Computed values

Compound	Space group	System	Theory	Remark	Result
SiH2Cl adsorbed at 4.0 N(CH3)2 nm⁻² precoverage on the Si-terminated tetragonal WSi2(112) surface	-	slab area 1.24 × 10⁻¹⁴ cm² per cell	rev-vdW-DF2	-	minimum Si(ads)-Si(surf) bond distance 2.36 Å; Si–H bond length in the adsorbate 1.49 Å; Si–Cl bond length in the adsorbate 2.12 Å
interstitial H in amorphous In-Ga-Zn oxide (In:Ga:Zn = 2:2:1)	-	mean over samples	HSE06 (relaxed in HSE06) + transition-state theory with r2SCAN prefactors	a learned potential made the glass; the activation energy is too high, to judge by measurements	log₁₀(D / cm² s⁻¹) in charge state +1 at 100 °C -17.5; log₁₀(D / cm² s⁻¹) in charge state +1 at 200 °C -14.1; log₁₀(D / cm² s⁻¹) in charge state +1 at 300 °C -11.9; log₁₀(D / cm² s⁻¹) in charge state +1 at 400 °C -10.4
the Σ9 (771)/(-5-57)[1-10] asymmetric tilt grain boundary in rock-salt MgO	-	-	r2SCAN	not checked against measurements	work of separation (W_sep) 2.72 J/m^2
OH-terminated α-cristobalite SiO2(101) with 4.9 single Si-OH groups per nm²	-	band of the torsion of OH bonded to Hf (one mode per cell) at the reacting site after the step Hf-O-H* + SiMe3(NMe2) → Hf-O-SiMe3* + HNMe2 (earlier: HfCl4 binds at O-H and loses Cl as HCl, then H2O replaces the grafted group's Cl with OH, releasing HCl (three times)), computational cell 1.6 nm² in area	r2SCAN+rVV10	not checked against measurements; the product may have lower forms; less sure, as it couples to atoms that were held	surface-normal component of the infrared intensity per cell 23 km/mol
clean (110) surface of InP	-	surface In atom (bonded to 3 P, and to O of the adsorbate; 0.5 Å below the adsorbate-free surface's top heavy atom) beside intact adsorbed RuO4, adsorption density 0.68 nm⁻²	PBEsol ΔSCF on r2SCAN+rVV10 geometries	its lab check passed, but had no case like this; partly dissociated, with a bond stretched by over 18%; at best metastable, as a reacted form is lower	XPS chemical shift of In 3d5/2 from the substrate component 0.17 eV
H3PO4-promoted aqueous-phase hydrolysis of the Si-O linkage in the Si(OSiH3)2F-OSiH3 cluster representing SiO2	-	microsolvated by 3 extra waters, 1 mol/L etchant, associative route	PBE0-D3(BJ)/SMD//B3LYP-D4	this method missed its lab check	G_rel of the 3rd intermediate (adduct, T = 25 °C, zero at isolated reactants) 53.3 kJ/mol
dissociation of adsorbed CoH(PF3)4 into adsorbed Co(PF3)4 and H on Co/Si-terminated CoSi(100) at a preadsorbed Si coverage of 12.8 nm⁻²	-	slab area 1.56 × 10⁻¹⁴ cm² per cell	RPBE//rev-vdW-DF2	no saddle was found on the path; the clean surface's cell may differ in width; the clean surface's value is doubtful	shift in the gas-referenced energy maximum of the proposed path relative to the clean surface 0.00 eV
amorphous La2Si2O7	-	reaction Si-O + NH3 → Si-NH2 + H-O of one molecule with one Si-O bond, at one 1.64 Å bond picked for a low product, with the attacked Si bonded to 4 O, and the leaving O to 1 Si and 2 La at angles of 86° and 165° to the bond	r2SCAN on r2SCAN+rVV10 geometries	barely checked against measurements; a learned potential made the glass; other bonds change too; probably about 0.2 eV too low, to judge by coupled cluster on molecules; the search is unsure in glasses with a metal; includes the molecule's move from another atom, where it may react more easily	ΔE‡ relative to the molecule's lowest minimum beside the bond 2.83 eV
aluminum–N(CH3)2 fragment on the Al/Ru-terminated RuAl(110) surface	-	-	rev-vdW-DF2	this method missed its lab check	formation energy relative to Al(s), CH4(g), NH3(g) and H2(g) 0.02 eV
Hf(NH2)(HF)F3 adsorbed on Hf/N-terminated HfN(100)	-	-	rev-vdW-DF2	this method missed its lab check; some starts fell apart, so it may be short-lived	formation energy relative to Hf(s), HF(g), NH3(g) and H2(g) -9.48 eV
gaseous WCl4(OiPr)2	-	name: tetrachlorodiisopropoxotungsten	ωB97M-V//ωB97X-D3(BJ)	not checked against measurements	vertical ionization potential 10.31 eV
4H-SiC(0001) with one H on each top Si atom, after adsorbing 6.1 HF per nm²	-	reaction HF(g) → HF(surface, split or whole), periodic surface cell, 0.98 nm² in area	r2SCAN+rVV10	this method missed its lab check on metals; a rebuilt layer, which a real surface needn't reach; on the hexagonally stacked one of this polytype's two terraces	average reaction energy from zero to this coverage -1.10 eV; mean reaction energy between 4.1 nm⁻² and this coverage -1.11 eV
gas-phase reaction Hf(NH2)2Cl2 + NH3 → Hf(NH2)3Cl + HCl	-	-	CCSD(T)//ωB97X-D3(BJ)	the same calculation in ωB97M-V missed its lab check on transition metals' reaction enthalpies	enthalpy of reaction at 298 K 90.2 kJ/mol
amorphous In-Ga-Zn oxide (In:Ga:Zn = 2:1:1)	-	O atom (bonded to 3 In; 2.80 Å from the defect) at an O vacancy holding two H (charge +2; as one H on metal and a hydroxyl; the missing O was bonded to 1 In, 2 Ga and 1 Zn; nearest metals Ga at 1.7 Å, Zn at 2.0 Å, In at 2.2 Å, Ga at 2.9 Å and In at 3.8 Å)	HSE06 on r2SCAN geometries	such values missed their lab check; a learned potential made the glass	NQCC C_Q for ¹⁷O -3.54 MHz
outward diffusion of H at the Al-terminated Al3Ti(110) surface	-	the most weakly bound atom of an adsorbed layer of 10.0 H atoms/nm² (7 per cell), with the others left on the surface, from its most stable site 2.15 to 5 Å deep to that up to 2.15 Å deep, no tunneling	BEEF-vdW + harmonic transition-state theory on rescaled rev-vdW-DF2 geometries and vibrations	not checked against measurements	decadic logarithm of the 200 °C rate coefficient in s⁻¹ 3.0; decadic logarithm of the 300 °C rate coefficient in s⁻¹ 4.8; decadic logarithm of the 400 °C rate coefficient in s⁻¹ 6.0
amorphous AlOF	-	ligand transfer F* + Si(CH3)3(NMe2) → NMe2* + SiF(CH3)3, which hands NMe2 to a top Al atom (originally bonded to 4 F and 2 O), 1.39 nm² cell	r2SCAN+rVV10	one site of one small amorphous model; the starting site has a lower form	ZPE(TS) − ZPE(adsorbed state) -0.03 eV; difference in zero-point vibrational energy between the transition state and the separated reactants -0.03 eV; zero-point correction to the adsorption energy before reaction 0 eV; zero-point vibrational energy correction to the overall reaction energy, separated reactants to separated products 0.00 eV
amorphous In-Ga oxide (In:Ga = 2:1)	-	Ga atom (bonded to 4 O at 1.79 to 1.95 Å), defect-free, quenched sample 7	r2SCAN	such values missed their lab check; a learned potential made the glass	gallium-71 quadrupolar coupling C_Q 24.8 MHz; quadrupolar asymmetry parameter ηQ 0.22
single Ti_N substitution 2.1 Å below the (100) surface of TiN	-	optimized geometry has Ti off its nominal site	r2SCAN+rVV10 on rescaled rev-vdW-DF2 geometries	the same calculation in rev-vdW-DF2 missed its lab check on pure metals; metastable, as a structure with a displaced host atom lies over 1 eV lower	defect formation energy of substitutional Ti at N site, referenced to elemental solid Ti and gaseous NH3 minus 3/2 H2 9.58 eV
gaseous AlOF	-	name: fluorooxoaluminium	binary-encounter-Bethe (BEB) theory on G0W0 levels//ωB97X-D3(BJ)	not checked against measurements	Maxwellian electron-impact ionization rate coefficient at Te = 2 eV 1.4e-16 m³/s; Maxwellian electron-impact ionization rate coefficient at Te = 3 eV 1.2e-15 m³/s; Maxwellian electron-impact ionization rate coefficient at Te = 5 eV 7.6e-15 m³/s; Maxwellian electron-impact ionization rate coefficient at Te = 10 eV 3.9e-14 m³/s
crystalline CrF3	R-3c	etch reaction CrF3(s) + 2 Hhfac(g) → CrF(hfac)2(g) + 2 HF(g)	HSE06-D3(BJ)//r2SCAN+rVV10	only r2SCAN+rVV10 has a lab check's verdict	energy change of the overall reaction per etched atom 1.87 eV
clean Ru(0001)	-	band of the bend of CH bonded to two C (mixed with the bend of CH bonded to two C and Ru; one mode per cell) at the reacting site before the step C5H5* + H* → CpH (earlier: CpH dissociates at a bond to H), computational cell 1.0 nm² in area	r2SCAN+rVV10	such values missed their lab check in r2SCAN+rVV10	band position (harmonic approximation) 893 1/cm
InGaZnO4 (R3m) with Mn on 11.1% of the In sites (1.4×10²¹ cm⁻³)	-	crystal with Ga and Zn in separate layers, periodic array of neutral dopants, at the undoped r2SCAN lattice, no spin-orbit coupling	TASK on r2SCAN geometries	not checked against measurements	doping-induced valence band edge shift (aligned at the host cores) -0.002 eV; unfolded weight at the valence band edge Ev 97 %; Mn character at the top of the valence band 0.2 %; minority-minus-majority spin splitting of the valence band maximum (VBM) -0.001 eV; change in CBM energy due to doping, with the host atom cores as reference 0.091 eV; spectral weight PKm(k) of the conduction band edge state 98 %
diamond cubic Si	Fd-3m	Au on Si's site next to interstitial vanadium (V, which isn't a vacancy), charge -1, spin 3/2, about C3v symmetry, nucleus: V with 9 Si at 2.49 to 2.72 Å and 1 Au at 2.61 Å, part of the defect and with the most spin	r2SCAN on HSE06 geometries	not checked against measurements; sensitive to the k-mesh	quadrupole coupling constant e²qQ/h for ⁵¹V 1.23 MHz
2H-AlN	-	complex formed by Si at the Al position and a N-site vacancy, spin state with total moment 1 μB for defect charge -1 and 0 μB for defect charge -2, metastable form of the defect at charge -2	HSE06	one charge is never the lowest (negative U); such energies were too low in their lab check	vertical photoionisation energy for electron release from charge state -2 0.99 eV; vertical transition energy for radiative hole capture, initial charge state -2 4.61 eV
Ta-O hydrolysis step in acidic wet etching of Ta2O5 (modeled by the TaO(OH)2-OTaO(OH)2 cluster) with aqueous H3O⁺	-	reactants plus 3 explicit H2O, etchant conc. 1 M, hydrolysis route	r2SCAN-D4/SMD//B3LYP-D4	this method missed its lab check; the metal has fewer neighbors than in many solids, so may react far more easily than its film; the metal may hold too few waters; ωB97M-V's barriers on metals are below measured ones; forms with a further bridge, which can be much lower, were left out	Gibbs free energy barrier at 25 °C (largest rise from the reactants or any preceding minimum) 69.2 kJ/mol; log10 of the Eyring rate constant per bond (s⁻¹) at 25 °C and 1 M etchant 0.7
Cl-terminated Ge(100)-(2×1) (one Cl on each dimer atom) after adsorption of 12.5 O per nm²	-	periodic surface cell, 1.28 nm² in area	r2SCAN+rVV10	a rebuilt layer, which a real surface needn't reach	pre-modification mean Bader charge, lifted surface Ge bonded to 3 added O 0.52 e; average Bader atomic charge after the modification, for lifted surface Ge bonded to 3 of the added O 2.40 e
monoclinic HfO2	P21/c	Al on Hf's site next to W on Hf's site, charge -1, spin 1, about C1 symmetry, nucleus: O with 2 Hf at 2.04 to 2.11 Å and 1 W at 2.08 Å, 2.08 Å from the atom with the most spin	HSE06	-	¹⁷O isotropic hyperfine coupling constant 1.97 MHz; axial component of the ¹⁷O hyperfine tensor, (A∥ − A_iso)/2 -2.97 MHz; ¹⁷O quadrupolar coupling constant CQ -2.84 MHz; electric field gradient asymmetry parameter 0.33; N↑ − N↓ in the atom's Voronoi cell 0.080 electrons; net p-electron spin within the atom's projector augmented-wave sphere 0.023 electrons
ZrSiO4	I4_1/amd	complex formed by Al at the Si position and an interstitial H atom, charge -1, spin 1/2, about C1 symmetry, nucleus: Si with 4 O at 1.62 to 1.63 Å, 2.98 Å from the atom with the most spin	r2SCAN on HSE06 geometries	this charge is never the stable one; the isotropic part lacks core polarization	A_iso(²⁹Si) -1.25 MHz; axial spin-dipolar term b of the ²⁹Si A-tensor (A∥ = a_iso + 2b) -0.37 MHz
intermediate in the gas-phase ligand-exchange reaction Ti(CH3)2Cl2 + Al(CH3)3 → Ti(CH3)3Cl + Al(CH3)2Cl	-	spin singlet, original and newly formed bonds coexisting	ωB97X-D3(BJ)	-	entropy relative to the separated reactants at 298 K and 1 bar -193.1 J/(mol K); length of the additional Ti-Al bond between the two reactants 2.76 Å; MBO(Ti–Al) for the additional bond between reactants 1 and 2 0.17; length of the additional Ti-C bond between the two reactants 2.95 Å; MBO(Ti–C) for the additional bond between reactants 1 and 2 0.13; sum of Hirshfeld charges on the atoms of the first reactant -0.03 e
ZnMgO2	Pmc2_1	interstitial Cu atom, atomically ordered alloy	DD-RSH-CAM + a hydrogenic model with r2SCAN's band mass	a lower state may be missing; less sure for a partly filled d or f shell; the host's gap may be too wide; this method missed its lab check	trap level Et − Ev (1+/0) 5.65 eV; trap depth Ec − Et (1+/0) 0.08 eV
an O vacancy near the interface of Al2O3 on Al0.25Ga0.75N(0001)	-	4.8 Å into the amorphous Al2O3 from interface 1, the Ga face, (0001), of Al0.25Ga0.75N against Al2O3, total charge +2, reaction: H in the O vacancy + H on a nearby anion → the vacancy + H2	r2SCAN + transition-state theory with a kT/h prefactor	one path at one site in one model; not checked against measurements	log10 of the ZPE-corrected forward rate constant in s⁻¹ at 125 °C 1.5; log10 of the ZPE-corrected forward rate constant in s⁻¹ at 400 °C 6.4; zero-point-corrected log10 of the reverse reaction rate in s⁻¹ at 125 °C 10.2; zero-point-corrected log10 of the reverse reaction rate in s⁻¹ at 400 °C 11.5
the gas-phase protolysis Ru(NH2)Cl3 + NH3 → Ru(NH2)2Cl2 + HCl	-	-	transition-state theory with Eckart tunneling on ωB97M-V//ωB97X-D3(BJ)	this method missed its lab check on rates; the pair may be trapped as a complex	log10 of the high-pressure-limit rate constant (cm³ molecule⁻¹ s⁻¹) at 100 °C -15.0; log10 of the high-pressure-limit rate constant (cm³ molecule⁻¹ s⁻¹) at 200 °C -14.7; log10 of the high-pressure-limit rate constant (cm³ molecule⁻¹ s⁻¹) at 300 °C -14.5; log10 of the high-pressure-limit rate constant (cm³ molecule⁻¹ s⁻¹) at 400 °C -14.3